First-principles data

1. RuOs3GeSn3 (P1): HSE06 (remark: doubtful: it includes the strain energy of another functional's geometry) mixing energy relative to Ru4GeSn3 and Os4GeSn3 in the R3 structure -6.496 meV/atom